Calculated properties

Q: What does r2SCAN give for La6RhPd5 [Immm]?
A: The R at λ = 450 nm is 50 %, the R at λ = 550 nm is 54 %, the R at λ = 633 nm is 51 % and the R at λ = 650 nm is 50 %.